Calculations on MgPt4Cu3 [Pmma, no. 51] with DFT (r2SCAN) yield a bare Drude plasma energy of 5.03 eV, a smallest principal Drude plasma energy ħω_p of 4.83 eV, a plasmonic figure of merit −ε′/ε″ at 633 nm of 0.38, a solar absorptance of an opaque sample of 34 %, a daylight transmission at 10 nm thickness of 24 % and an energy width ΔE of the hyperbolic window of 0.00 eV.
With DFT (r2SCAN), we obtain for Ru4Ga3Ge [Pmmm] a bare Drude plasma energy of 6.74 eV, a smallest principal Drude plasma energy ħω_p of 6.29 eV, an energy of the lowest plasmon mode of 1.78 eV, a width of the transparent window on the high-energy side of the plasmon of 0.00 eV, a solar absorptance of an opaque sample of 38 % and a daylight transmission at 10 nm thickness of 39 %.
Calculations on MgZn2-type DyRe2 with DFT (r2SCAN) yield a bare Drude plasma energy of 4.02 eV, a smallest principal Drude plasma energy ħω_p of 3.86 eV, an energy of the lowest plasmon mode of 17.10 eV, a plasmonic figure of merit −ε′/ε″ at 633 nm of 0.27, a solar absorptance of an opaque sample of 36 % and a daylight transmission at 10 nm thickness of 18 %.
With DFT (r2SCAN), we obtain for Nb4Co4Si7 [I4/mmm] a bare Drude plasma energy of 2.39 eV, a smallest principal Drude plasma energy ħω_p of 2.14 eV, a solar absorptance of an opaque sample of 46 %, a daylight transmission at 10 nm thickness of 26 % and an average interband ε₂ between 800 and 2500 nm of 39.
With DFT (r2SCAN), we obtain for Sc2Pd3Si2 [Pbam, no. 55] a bare Drude plasma energy of 2.49 eV, a smallest principal Drude plasma energy ħω_p of 1.93 eV, an energy of the lowest plasmon mode of 14.80 eV, a solar absorptance of an opaque sample of 47 %, a daylight transmission at 10 nm thickness of 26 % and an energy width ΔE of the hyperbolic window of 0.00 eV.
With DFT (r2SCAN), we obtain for PdAg5Au6 [C2/m, no. 12] a bare Drude plasma energy of 7.54 eV, a smallest principal Drude plasma energy ħω_p of 6.92 eV, a plasmonic figure of merit −ε′/ε″ at 633 nm of 1.8, a solar absorptance of an opaque sample of 22 %, a daylight transmission at 10 nm thickness of 49 % and an energy width ΔE of the hyperbolic window of 0.00 eV.
Calculations on V6NiSi [Pm-3, no. 200] with DFT (r2SCAN) yield a bare Drude plasma energy of 3.19 eV, an energy of the lowest plasmon mode of 19.44 eV, a plasmonic figure of merit −ε′/ε″ at 633 nm of 0.33, a solar absorptance of an opaque sample of 33 %, a daylight transmission at 10 nm thickness of 15 % and an average interband ε₂ between 800 and 2500 nm of 65.
Calculations on Pd6AuBi [Fm-3m, no. 225] with DFT (r2SCAN) yield a bare Drude plasma energy of 3.03 eV, an energy of the lowest plasmon mode of 20.67 eV, a plasmonic figure of merit −ε′/ε″ at 633 nm of 0.40, a solar absorptance of an opaque sample of 36 %, a daylight transmission at 10 nm thickness of 22 % and an average interband ε₂ between 800 and 2500 nm of 56.
With r2SCAN+rVV10, we obtain for Y3In2Te6 [C2/m] a bare Drude plasma energy of 1.93 eV, a smallest principal Drude plasma energy ħω_p of 1.62 eV, an energy of the lowest plasmon mode of 14.79 eV, a solar absorptance of an opaque sample of 69 %, a daylight transmission at 10 nm thickness of 52 % and an energy width ΔE of the hyperbolic window of 0.00 eV.
Calculations on Au3Zn2In2 [C2/m, no. 12] with DFT (r2SCAN) yield a bare Drude plasma energy of 7.46 eV, a smallest principal Drude plasma energy ħω_p of 6.61 eV, an energy of the lowest plasmon mode of 10.94 eV, a plasmonic figure of merit −ε′/ε″ at 633 nm of 1.2, a solar absorptance of an opaque sample of 22 % and a daylight transmission at 10 nm thickness of 24 %.
With DFT (r2SCAN), we obtain for Tm4Ni13C4 [Cmmm, no. 65] a bare Drude plasma energy of 2.17 eV, a smallest principal Drude plasma energy ħω_p of 1.92 eV, an energy of the lowest plasmon mode of 11.89 eV, a plasmonic figure of merit −ε′/ε″ at 633 nm of 0.04, a solar absorptance of an opaque sample of 44 % and a daylight transmission at 10 nm thickness of 27 %.
Calculations on Sc4InC2S [P-6m2] with DFT (r2SCAN) yield a bare Drude plasma energy of 3.13 eV, a smallest principal Drude plasma energy ħω_p of 0.16 eV, an energy of the lowest plasmon mode of 10.15 eV, a solar absorptance of an opaque sample of 57 %, a daylight transmission at 10 nm thickness of 38 % and an energy width ΔE of the hyperbolic window of 0.33 eV.